First-principles data

- AuCuSn8 (space group C222), -1% isotropic strain within the (001) plane: optB88-vdW D(E) averaged from about 0.2 eV below to about 0.2 eV above EF 0.452 states/eV per atom, E_strained − E_unstrained 1.611 meV atom⁻¹, mean in-plane stress σ∥ (positive = tensile) -0.969 GPa
- Co2NiAl (space group I4/mmm): revPBE D(E) averaged from about 0.2 eV below to about 0.2 eV above EF 1.196 states/eV per atom, average vF 2.265 10⁵ m/s, spin polarization near EF -70.63 %, maximum local spin moment 1.359 μB
- TaNbTe4 (space group P-6m2), -1% isotropic strain within the (0001) plane: r²SCAN D(E) averaged from about 0.2 eV below to about 0.2 eV above EF 0.920 states/eV per atom
- Na2Au2PbGe (space group Cm): r²SCAN D(E) averaged from about 0.2 eV below to about 0.2 eV above EF 0.269 states/eV per atom